rVV10 gives a 2D form of CaGe$_{2}$P$_{2}$ (R-3m, rhombohedral) (2 monolayers) an electron affinity (EA) of 3.85 eV. PBEsol+DMFT predicts that a (110) film of SrMnZrN3 (about 9 Å thick (on the ordered crystal's own axes), with Pb for the outermost Sr) has a largest paramagnetic-state d-shell local moment at long times of 2.982 Bohr magnetons and a maximum instantaneous local moment of a d shell of 3.305 Bohr magnetons. hybrid DFT (HSE06) predicts that a neutral Ga vacancy (site 2 of 2) in gallium aluminum nitride (Ga$_{2}$AlN$_{3}$) (P31m, trigonal) (36-atom supercell, referenced to the pure elements) (remark: doubtful: it includes the strain energy of another functional's geometry) has a formation energy of 7.80 eV. hybrid DFT (HSE06) gives the (100) face of niobium boride (Nb$_{3}$B$_{4}$) (Immm, orthorhombic) (4.7 Å thick layer) a N(E) within ~0.2 eV of E$_{F}$ of 0.331 states/eV per atom. hybrid DFT (HSE06) gives the (11-20) face of Zn$_{4}$Rh$_{2}$GeSi (P-6m2, hexagonal) (8.1 Å thick layer) a calculated E$_{g}$ of 0.00 eV. vdW-DF3-opt2 gives a sheet of Ge2ZrF8 (C2/m) (3 layers) an IP of 7.30 eV. BEEF-vdW gives Bi substituting for As (site 1 of 3) in B6PAs3Sb2 (P3m1) (1 in 12) (remark: doubtful: it includes the strain energy of another functional's geometry) a substitution energy E$_{sub}$ of 2.19 eV. HSE06+D3(BJ) gives I substituting for Te (site 2 of 2) in mitrofanovite Pt3Te4 (R-3m) (1 in 16) (remark: doubtful: it includes the strain energy of another functional's geometry) a substitution energy E$_{sub}$ of 0.48 eV. DFT-PBEsol gives the Fe-Pd-Ni compound FePdNi$_{6}$ (P-6m2, hexagonal) a N(E) within ~0.4 eV of E$_{F}$ of 1.216 states/eV per atom, a spin polarization ratio near the Fermi energy of -62.93 % and a largest on-site spin moment of 2.907 Bohr magnetons. DFT (LDA) gives the Ni-Ag-Al compound NiAg$_{7}$Al$_{8}$ (Pm-3m, cubic) a N(E) within ~0.4 eV of E$_{F}$ of 0.381 states/eV per atom. HISS+SOC gives the (11-20) surface of CdGaSbSe (R3m) (10.8 Å film) an electron affinity (EA) of 3.66 eV. HISS gives the (100) face of ordered Sr$_{0.8}$Ca$_{0.2}$S (I4/mmm, tetragonal) (8.4 Å thick layer) (remark: doubtful: it includes the strain energy of another functional's geometry) a surface energy σ of 0.89 J/m2. DFT-PBEsol gives AgSn4 (P4/nbm) (remark: doubtful) a N(E) within ~0.2 eV of E$_{F}$ of 0.432 states/eV per atom. DFT-PBEsol gives the (10-10) face of Ti-Ta-Zn compound Ti$_{2}$TaZn$_{6}$ (P6/mmm, hexagonal) (18.9 Å thick layer) a calculated E$_{g}$ of 0.00 eV. DFT (r2SCAN) gives a neutral native Sc interstitial in Sc$_{5}$As$_{4}$Se (I4/m, tetragonal) (30-atom supercell, referenced to the pure elements) a formation energy of 4.57 eV. DFT (r2SCAN) predicts that a substitutional Sn impurity at the Te site in B8 magnesium telluride (sublattice concentration 1/36) has a substitution energy E$_{sub}$ of 3.55 eV.